{"formula": "InGaZnO4 in the amorphous phase", "case": "In atom (bonded to 6 O; 3.59 Å from the defect) at interstitial H (charge -1; as H on metal; nearest metals Zn at 1.7 Å, In at 1.9 Å, Zn at 2.4 Å, In at 3.1 Å and Ga at 3.5 Å)", "xc": "HSE06 on r2SCAN geometries", "remark": "such values missed their lab check, which had only other elements; a learned potential made the glass; usually not the lowest form at this charge", "C_Q(¹¹⁵In) [MHz]": -151}
{"formula": "Ti2GaC MAX phase", "case": "cell and coordinates from the r²SCAN meta-GGA", "xc": "DFT (r2SCAN)", "Sharvin conductance per unit area through the (0001) plane [×10¹⁵ S/m²]": 0.186, "Sharvin conductance per unit area through the (10-10) plane [×10¹⁵ S/m²]": 0.539, "Sharvin conductance per unit area through the (11-20) plane [×10¹⁵ S/m²]": 0.514, "Sharvin conductance per unit area through the (10-11) plane [×10¹⁵ S/m²]": 0.532}
{"formula": "amorphous SiO2 with 4.1 OH per nm²", "case": "tetrakis(dimethylamido)hafnium adsorbed on a full inhibitor layer of dichlorodimethylsilane (bound by SiMe2Cl2 + H* → SiC2H6Cl* + HCl; 2.8 per nm²), less one molecule per cell,, 1.45 nm² cell, gas at 10 Pa", "xc": "transition-state theory on rev-vdW-DF2//r2SCAN+rVV10", "remark": "not checked against measurements; one patch of a glass that a learned potential made; the slab has a lower form; with estimated vibrations", "common logarithm of the fraction of sites occupied by the intact molecule at equilibrium at 250 °C, disregarding reactions": -9.3}
{"formula": "amorphous indium-zinc oxide (1:3 In:Zn)", "case": "O atom (bonded to 1 In and 3 Zn; 2.72 Å from the defect) at interstitial H (charge -1; as a hydroxyl; nearest metals Zn at 2.4 Å, Zn at 2.5 Å, Zn at 2.6 Å, Zn at 2.6 Å and Zn at 2.7 Å)", "xc": "LAK on r2SCAN geometries", "remark": "such values missed their lab check; a learned potential made the glass; it may ionize in a larger cell; metals trap two of the electrons, and in HSE06 such forms are almost never as stable as charge +1", "¹⁷O QCC (C_Q) [MHz]": -2.49}
{"formula": "the gas-phase reaction HfCp2Cl2 → HfCp2Cl + Cl", "xc": "a collision-limit estimate on PBE0-D3(BJ) with Lindemann falloff", "remark": "not checked against measurements", "lg(k_upper / s⁻¹) at 300 °C, 100 Pa of N2": -23.4}
{"formula": "Cl-terminated Si(110)", "case": "reaction AsH3(g) + Cl* → AsH2* + HCl(g) (exchange with a surface group; the two bonds swap partners) at a surface Si atom, 1.25 nm² supercell", "xc": "HSE06-D3(BJ)//r2SCAN+rVV10", "remark": "not checked against measurements; includes a rearrangement after desorption; includes the strain of a crowded layer", "overall energy barrier including desorption (largest rise from any state to a subsequent one) [eV]": 3.12}
{"formula": "bare Cu(111)", "case": "inhibitor layer of ethanol (bound by EtOH → C2H5O* + ½ H2), 1.48 nm² cell", "xc": "rev-vdW-DF2//r2SCAN+rVV10", "remark": "r2SCAN+rVV10 missed its lab check on layers' densities and losses", "incremental reaction energy per molecule from 4 to 4.7 molecules per nm² [eV]": -0.10, "incremental reaction energy per molecule from 4.7 to 5.4 molecules per nm² [eV]": 0.19}
{"formula": "the reaction Mo((CH3)3CN)2(CH3NCH2)(N(CH3)2)* → Mo((CH3)3CN)2(N(CH3)2)* + CH3NCH2* on Si-terminated tetragonal MoSi2(112)", "xc": "harmonic transition-state theory on optB88-vdW//rev-vdW-DF2", "remark": "the same calculation in rev-vdW-DF2 missed its lab check on barriers", "log10 k_f(200 °C) in s⁻¹": 10.1, "log10 k_f(300 °C) in s⁻¹": 10.6, "log10 k_f(400 °C) in s⁻¹": 11.0, "log10 of the reverse rate constant in s⁻¹ at 300 °C, per site at unit coverages": 0.5}
{"formula": "Si dangling bond back-bonded to three O atoms near the Si(110)/SiO2 interface, model 2", "case": "3.5 Å deep in a-SiO2, measured from interface 1", "xc": "hybrid DFT (HSE06)", "remark": "one site in one model", "net magnetic moment (spin only) in charge state +1 [μB]": 0.00, "closest-neighbor bond length of the Si atom, to O, charge state +1 [Å]": 1.587, "Q(Si) from IAO analysis, charge state +1 [e]": 1.83}
{"formula": "CH2NC adsorbate on Mo5Si3(110), Si-terminated", "xc": "RPBE//rev-vdW-DF2", "remark": "the same calculation in rev-vdW-DF2 missed its lab check", "formation energy relative to CH4(g), NH3(g) and H2(g) [eV]": 3.67}
{"formula": "zinc-blende-type AlN alloyed with Li and V at cation fractions of 4.17% and 4.17%, respectively", "case": "zero pressure, one Al44Li2V2N48 SQS", "xc": "DFT (PBEsol)", "remark": "not checked against measurements; a structure has almost no gap, so the k-mesh may be too coarse", "total energy relative to the wurtzite structure [meV per formula unit]": 72.9}
{"formula": "substitutional Re on the Mo site next to Te vacancy in freestanding 2H-MoTe2 monolayer", "xc": "rev-vdW-DF2", "remark": "not checked against measurements", "E_b (energy released on pairing) for neutral pair from neutral constituents [eV]": 0.43}
{"formula": "tetragonal Hf0.5Zr0.5O2:Sc,Nb (P42/nmc, 12.5% Sc and 12.5% Nb relative to all cations)", "case": "zero pressure, one Hf12Zr12Sc4Nb4O64 SQS", "xc": "r2SCAN+rVV10", "effective CN of Sc": 6.4, "average bond distance of Sc to its bonded neighbors [Å]": 2.160, "effective CN of Hf": 6.6, "average bond distance of Hf to its bonded neighbors [Å]": 2.136, "effective CN of Zr": 6.6, "average bond distance of Zr to its bonded neighbors [Å]": 2.146}
{"formula": "reaction Ru(acac)2(CO)2* → Ru(CH3C(O)CHC(CH2)O)(acac)(CO)2* + H* on Ru(0001) precovered with 1.3 acac per nm²", "case": "1.59 nm² cell, acac: acetylacetonate", "xc": "harmonic transition-state theory on RPBE//rev-vdW-DF2", "remark": "the barrier may be too high, as the path starts above the reactants' lowest state; any barrier to entering the layer is left out; may be too fast, as any rise to the separated fragments isn't counted", "base-10 logarithm of the reaction probability per incident gas molecule at 300 °C, if not blocked by the layer": -17.8}
{"formula": "amorphous indium-zinc oxide (1:1 In:Zn)", "case": "O atom (neighbours Zn at 1.95 Å (which has 4 O), Zn at 1.97 Å (5 O), Zn at 2.16 Å (5 O), In at 2.17 Å (6 O)), quenched sample no. 3, free of defects, convolved with a 1 eV broadening function, energies calibrated on the observed peak of ZnO", "xc": "r2SCAN with a full core hole", "remark": "not checked against measurements; a learned potential made the glass", "peak absorption cross section at the oxygen K edge (1st peak out of 3) [Mb]": 0.84, "X-ray absorption cross-section σ at the 2nd of 3 O K-edge peaks [Mb]": 0.79, "σ_abs at the 3rd of 3 O K-edge peaks [Mb]": 0.67}
{"formula": "wurtzite aluminum nitride", "case": "aluminum-site carbon (C_Al), charge +2, spin 1/2, about Cs symmetry, nucleus: Al with 4 N at 1.88 to 1.90 Å, 3.37 Å from the atom with the most spin", "xc": "PBEsol on HSE06 geometries", "²⁷Al quadrupolar coupling constant [MHz]": 1.75, "integrated spin magnetization in the atom's Voronoi volume [electrons]": 0.000}
{"formula": "PZT 50/50", "sg": "R3m, #160", "case": "lead-site carbon (C_Pb), site 3a, first coordination shell 9 × O, average site–O distance 2.77 Å", "xc": "hybrid DFT (HSE06)", "remark": "this charge state isn't settled", "shortest C–O separation, defect charge +2 [Å]": 1.27, "off-center distance of the C dopant, charge state +2 [Å]": 1.58, "shortest C–O separation, defect charge 0 [Å]": 1.29, "off-center distance of the C dopant, charge state 0 [Å]": 1.63, "shortest C–O separation, defect charge -4 [Å]": 1.45, "off-center distance of the C dopant, charge state -4 [Å]": 2.34}
{"formula": "gaseous PCl2(OtBu)", "case": "name: (tert-butoxy)dichlorophosphine", "xc": "ωB97M-V//ωB97X-D3(BJ)", "remark": "not checked against measurements", "vertical ionization energy [eV]": 9.73, "first adiabatic ionization energy [eV]": 8.85, "adiabatic electron affinity [eV]": 0.91, "anion VDE [eV]": 3.16}
{"formula": "reaction Mo((CH3)3CNH)((CH3)3CN)(NH)* → Mo((CH3)3CN)(NH)* + (CH3)3CNH* on Mo/N-terminated β-Mo2N(001)", "xc": "harmonic transition-state theory on optB88-vdW//rev-vdW-DF2", "remark": "the same calculation in rev-vdW-DF2 missed its lab check on barriers; the program warned about an electronic state", "log10 k_f(200 °C) in s⁻¹": 6.9, "log10 k_f(300 °C) in s⁻¹": 7.9, "log10 k_f(400 °C) in s⁻¹": 8.6, "log10 of the reverse rate constant in s⁻¹ at 300 °C, per site at unit coverages": 8.3}
{"formula": "gas-phase reaction Mo(CH2CHCH2)4 → Mo(CH2CHCH2)3 + CH2CHCH2", "xc": "ωB97M-V//PBE0-D3(BJ)", "remark": "not checked against measurements; unsure, as CCSD(T) disagrees", "reaction enthalpy at 298 K [kJ mol⁻¹]": 197.2}
{"formula": "O-doped GaN (P63mc, 1.39% of N sites substituted, 6.1×10²⁰ cm⁻³)", "case": "neutral dopants in a periodic supercell, undoped r2SCAN lattice parameters, without SOC", "xc": "LAK on r2SCAN geometries", "remark": "not checked against measurements", "rms electron–impurity matrix element times supercell volume at momentum transfer 0.40 Å⁻¹, 0.65 eV from the band edge [eV Å³]": 160}
{"formula": "the reaction TiBr* → Ti* + Br* on N/Ti-terminated TiN(100)", "xc": "rev-vdW-DF2", "remark": "this method puts whole depositions too far uphill", "reaction energy at infinite separation of the adsorbed species [eV]": 0.97}
{"formula": "clean Si-Co-Si trilayer-terminated CoSi2(111)", "case": "surface Co atom (bonded to 7 Si, and to Si of the adsorbate; 0.4 Å below the adsorbate-free surface's top heavy atom) beside reacted SiH3(NiPr2) (split into C6H16NSi (on Co and Si) and H (on Co and Si)), surface concentration Γ = 0.91 nm⁻²", "xc": "RPBE ΔSCF on r2SCAN+rVV10 geometries", "remark": "its lab check passed, but had no case like this; other products may be lower", "Co 2p3/2 CLS relative to the substrate component [eV]": 0.11}
{"formula": "the reaction CH3CH* → CH3* + CH* on Si-terminated MnP-type RhSi(011) (axes b < a < c)", "xc": "rev-vdW-DF2", "d(C–C) at the saddle point for the bond being cleaved [Å]": 2.00, "ν‡ (magnitude of the imaginary frequency, fixed slab) [cm^-1]": 462, "Bader charge on the adsorbate in the transition state (net) [e]": -0.79, "ZPE difference between transition state and initial state [eV]": -0.11}
{"formula": "GaF3(01-12) slab with one more GaF3 unit", "case": "reaction Ga* + 3 F* + 2 Sn(acac)2(g) → GaF(acac)2(g) + 2 SnF(acac)(g) at the added Ga atom (originally bonded to 6 F), 2.01 nm² surface cell", "xc": "r2SCAN+rVV10", "remark": "this method missed its lab check on which materials etch", "energy of the overall reaction per atom removed [eV]": 1.42}
{"formula": "organosilicate glass (SiCOH) with two methyl groups to three Si (modelled as Si27C18O45H54)", "case": "reaction Si-CH3 + NH3 → Si-NH2 + CH4 of one molecule with one Si-CH3 bond, at one 1.83 Å bond picked for a low transition state, with the attacked Si bonded to 3 O and 1 C, and the leaving C to 3 H and 1 Si at angles of 110°, 110° and 113° to the bond", "xc": "rev-vdW-DF2 on r2SCAN+rVV10 geometries", "remark": "the same calculation in r2SCAN+rVV10 missed its lab check on reaction energies; the glass is a bond-switching model", "net reaction energy (zero at infinitely separated molecule and glass, byproduct evolved as free gas, exothermic negative) [eV]": -0.67}
{"formula": "HfZrO4", "sg": "Pc", "case": "Al on Hf's site next to interstitial H, polar orthorhombic phase, Hf and Zr in alternate (001) planes, charge 0, atom: O with 1 Hf at 2.04 Å and 2 Zr at 2.05 to 2.16 Å, 1.8 Å from the defect", "xc": "HSE06 ΔSCF on r2SCAN geometries", "remark": "such values missed their lab check", "O 1s core-level shift relative to the same site in the perfect crystal [eV]": -0.45, "O 1s core-level shift with respect to the site-averaged pristine bulk value [eV]": -0.21}
{"formula": "interstitial metal atom, Co, in a-SiN:H with hydrogen concentration of 20 at.%", "case": "charge 0 e, most stable site in each amorphous cell, cell-averaged", "xc": "PBEsol on r2SCAN geometries", "remark": "not checked against measurements; the glass is a bond-switching model; the glass settled further in some cells", "dissolution energy relative to bulk Co [eV]": 1.67, "solution energy with a gas-phase Co atom as reference [eV]": -4.15}
{"formula": "polar orthorhombic (Pca21) Hf0.5Zr0.5O2 with Y on 6.25% of the cation sites and compensating vacancies on 1.56% of the O sites", "case": "(111) thin film, +1% epitaxial strain, one Hf15Zr15Y2O63 SQS supercell, lowest unconstrained path found for ferroelectric switching of 32 f.u.", "xc": "HSE06 on r2SCAN+rVV10 geometries", "calculated E_gap (at the transition state) [eV]": 5.3}
{"formula": "H-free amorphous silicon oxycarbide with 9 at.% C (Si42C10O64 model)", "case": "reaction Si-C + H2O → Si-OH + H-C of one molecule with one Si-C bond, at one 1.98 Å bond picked for a low product, with the attacked Si bonded to 3 O and 1 C, and the leaving C to 4 Si at angles of 108°, 108° and 120° to the bond", "xc": "r2SCAN on r2SCAN+rVV10 geometries", "remark": "barely checked against measurements; the glass is a bond-switching model; probably about 0.2 eV too low, to judge by coupled cluster on molecules; the highest of 3 saddles; a higher saddle may lie on the way", "transition state energy E_TS (referenced to the free gas and pristine glass) [eV]": 0.74}
{"formula": "β-Ga2O3", "sg": "C2/m", "case": "Mn on Ga's site, charge 0, spin 2, on the Ga site with 6 O at a mean 2.00 Å, about C1 symmetry, nucleus: O with 3 Ga at 1.84 to 2.03 Å and 1 Mn at 2.21 Å, 2.21 Å from the atom with the most spin", "xc": "hybrid DFT (HSE06)", "smallest-magnitude principal value of the ¹⁷O hyperfine tensor [MHz]": -9.56, "¹⁷O principal hyperfine coupling constant (middle by magnitude) [MHz]": -9.60, "principal component of A(¹⁷O) with the largest absolute value [MHz]": -16.8, "core-polarisation term of the isotropic ¹⁷O HFCC [MHz]": 1.49}
{"formula": "a free-standing (111) film of 8 cation layers cut from polar orthorhombic (Pca21) HfO2", "case": "polar axis c, in-plane lattice relaxed, with areas as cut, bare", "xc": "r2SCAN+rVV10", "remark": "not checked against measurements", "bond length averaged over cation layer 1 counting inward from the face toward which the polarization points [Å]": 2.105, "bond length averaged over cation layer 2 counting inward from the face toward which the polarization points [Å]": 2.118, "bond length averaged over cation layer 3 counting inward from the face toward which the polarization points [Å]": 2.120, "bond length averaged over cation layer 4 counting inward from the face toward which the polarization points [Å]": 2.119, "bond length averaged over cation layer 5 counting inward from the face toward which the polarization points [Å]": 2.119, "bond length averaged over cation layer 6 counting inward from the face toward which the polarization points [Å]": 2.118}